TiMoN2 in P312 was studied in PET-OMat-S (machine-learned potential), where its G<sub>Hill</sub> equals 181.9 GPa, its Young's modulus E in the Hill approximation equals 453.6 GPa, its elastic stiffness constant C<sub>11</sub> equals 470.8 GPa, its elastic stiffness constant C<sub>12</sub> equals 164.9 GPa, its elastic stiffness constant C<sub>13</sub> equals 200.4 GPa and its elastic stiffness constant C<sub>33</sub> equals 656.7 GPa.

InGa<sub>2</sub>Al<sub>2</sub>As<sub>5</sub> in R3m was studied in PET-OMat-S (machine-learned potential), where its G<sub>Hill</sub> equals 34.73 GPa, its Young's modulus E in the Hill approximation equals 87.19 GPa, its elastic stiffness constant C<sub>11</sub> equals 110.8 GPa, its elastic stiffness constant C<sub>12</sub> equals 36.37 GPa, its elastic stiffness constant C<sub>13</sub> equals 29.41 GPa and its elastic stiffness constant C<sub>33</sub> equals 122.5 GPa.

Within PET-OMat-S (machine-learned potential), La<sub>3</sub>FeNiAu<sub>2</sub> in Cm (remark: not the ground state) is found to have a G<sub>Hill</sub> of 17.85 GPa, a Young's modulus E in the Hill approximation of 48.95 GPa, a maximum phonon frequency at Γ (simulation cell) of 251.0 cm⁻¹, a ΔH<sub>mix</sub> relative to La<sub>3</sub>Ni<sub>2</sub>Au<sub>2</sub> (C2/m) and La<sub>3</sub>Fe<sub>2</sub>Au<sub>2</sub> (C2/m) of 22.71 meV per atom, a Poisson's ratio (Voigt–Reuss–Hill average) of 0.371 and a longitudinal sound speed in the polycrystalline material of 3.119 km s⁻¹.

Within PBEsol, Zr<sub>2</sub>N<sub>2</sub>O in I4/mmm is found to have a G<sub>Hill</sub> of 38.69 GPa, a Young's modulus E in the Hill approximation of 107.2 GPa, an elastic stiffness constant C<sub>11</sub> of 189.8 GPa, an elastic stiffness constant C<sub>12</sub> of 131.7 GPa and an elastic stiffness constant C<sub>13</sub> of 128.0 GPa.

double antiperovskite Na<sub>6</sub>OSI<sub>2</sub> was studied in MACE-MPA-0 (machine-learned potential), where its G<sub>Hill</sub> equals 15.15 GPa, its Young's modulus E in the Hill approximation equals 37.08 GPa, its elastic stiffness constant C<sub>11</sub> equals 45.87 GPa, its elastic stiffness constant C<sub>12</sub> equals 10.65 GPa, its elastic stiffness constant C<sub>44</sub> equals 13.70 GPa and its Poisson's ratio (Voigt–Reuss–Hill average) equals 0.224.

Within SevenNet-0 (machine-learned potential), CsRbO<sub>2</sub>Cl in Cm is found to have a G<sub>Hill</sub> of 8.10 GPa, a Young's modulus E in the Hill approximation of 20.57 GPa, a Poisson's ratio (Voigt–Reuss–Hill average) of 0.269, a longitudinal sound speed in the polycrystalline material of 2.901 km s⁻¹, a v<sub>t</sub> (polycrystal) of 1.630 km s⁻¹ and a Debye temperature Θ<sub>D</sub> from the average sound velocity of 171.7 K.

Within SevenNet-0 (machine-learned potential), HfZr<sub>2</sub>NbN<sub>4</sub> in Pmmm is found to have a G<sub>Hill</sub> of 83.47 GPa, a Young's modulus E in the Hill approximation of 228.0 GPa, a Poisson's ratio (Voigt–Reuss–Hill average) of 0.365, a longitudinal sound speed in the polycrystalline material of 6.652 km s⁻¹, a v<sub>t</sub> (polycrystal) of 3.063 km s⁻¹ and a Debye temperature Θ<sub>D</sub> from the average sound velocity of 450.1 K.

Within PBEsol, CsRbBi<sub>2</sub>S<sub>4</sub> in C2 is found to have a G<sub>Hill</sub> of 7.60 GPa, a Young's modulus E in the Hill approximation of 19.44 GPa, a Poisson's ratio (Voigt–Reuss–Hill average) of 0.279, a longitudinal sound speed in the polycrystalline material of 2.325 km s⁻¹ and a v<sub>t</sub> (polycrystal) of 1.287 km s⁻¹.

Ga<sub>3</sub>Al<sub>3</sub>Sb<sub>5</sub>As in P3m1 was studied in PBEsol, where its G<sub>Hill</sub> equals 30.09 GPa, its Young's modulus E in the Hill approximation equals 76.31 GPa, its elastic stiffness constant C<sub>11</sub> equals 98.81 GPa, its elastic stiffness constant C<sub>12</sub> equals 37.77 GPa, its elastic stiffness constant C<sub>13</sub> equals 26.08 GPa and its elastic stiffness constant C<sub>33</sub> equals 116.0 GPa.

Within PET-OMat-S (machine-learned potential), MgZrIrCu in F-43m is found to have a G<sub>Hill</sub> of 40.53 GPa, a Young's modulus E in the Hill approximation of 110.3 GPa, an elastic stiffness constant C<sub>11</sub> of 161.5 GPa, an elastic stiffness constant C<sub>12</sub> of 117.8 GPa, an elastic stiffness constant C<sub>44</sub> of 61.26 GPa and a Poisson's ratio (Voigt–Reuss–Hill average) of 0.361.

LaVO<sub>4</sub> in I4<sub>1</sub>/a (started as C2/c) was studied in r2SCAN, where its G<sub>Hill</sub> equals 48.09 GPa, its Young's modulus E in the Hill approximation equals 128.9 GPa, its energy relative to the I41/amd phase equals 17.49 meV per atom, its Poisson's ratio (Voigt–Reuss–Hill average) equals 0.340 and its longitudinal sound speed in the polycrystalline material equals 6.166 km s⁻¹.

Within PET-OMAD-S (machine-learned potential), BaMgIn<sub>2</sub> in Fm-3m is found to have a G<sub>Hill</sub> of 9.28 GPa, a Young's modulus E in the Hill approximation of 25.59 GPa, an elastic stiffness constant C<sub>11</sub> of 46.07 GPa, an elastic stiffness constant C<sub>12</sub> of 29.87 GPa, an elastic stiffness constant C<sub>44</sub> of 10.16 GPa and a Poisson's ratio (Voigt–Reuss–Hill average) of 0.379.

Ti<sub>2</sub>NbSn in Fm-3m was studied in PET-OMat-S (machine-learned potential), where its G<sub>Hill</sub> equals 40.12 GPa, its Young's modulus E in the Hill approximation equals 109.2 GPa, its elastic stiffness constant C<sub>11</sub> equals 168.1 GPa, its elastic stiffness constant C<sub>12</sub> equals 112.9 GPa, its elastic stiffness constant C<sub>44</sub> equals 51.51 GPa and its Poisson's ratio (Voigt–Reuss–Hill average) equals 0.361.

Within MACE-MPA-0+D3(BJ) (machine-learned potential), PTaO<sub>4</sub> in Amm2 is found to have a G<sub>Hill</sub> of 33.83 GPa, a Young's modulus E in the Hill approximation of 92.84 GPa, a maximum phonon frequency at Γ (simulation cell) of 1042 cm⁻¹, a Poisson's ratio (Voigt–Reuss–Hill average) of 0.372, a longitudinal sound speed in the polycrystalline material of 6.020 km s⁻¹ and a v<sub>t</sub> (polycrystal) of 2.716 km s⁻¹.

Zr<sub>2</sub>Co<sub>2</sub>Cu in Immm was studied in PET-OMat-S (machine-learned potential), where its G<sub>Hill</sub> equals 36.70 GPa, its Young's modulus E in the Hill approximation equals 101.5 GPa, its Poisson's ratio (Voigt–Reuss–Hill average) equals 0.383, its longitudinal sound speed in the polycrystalline material equals 4.966 km s⁻¹, its v<sub>t</sub> (polycrystal) equals 2.165 km s⁻¹ and its Debye temperature Θ<sub>D</sub> from the average sound velocity equals 292.4 K.

Within PET-OMAD-S (machine-learned potential), Cu3Au-type Cu<sub>3</sub>Pt is found to have a G<sub>Hill</sub> of 59.76 GPa, a Young's modulus E in the Hill approximation of 161.8 GPa, an elastic stiffness constant C<sub>11</sub> of 226.8 GPa, an elastic stiffness constant C<sub>12</sub> of 163.6 GPa, an elastic stiffness constant C<sub>44</sub> of 91.44 GPa and a Poisson's ratio (Voigt–Reuss–Hill average) of 0.354.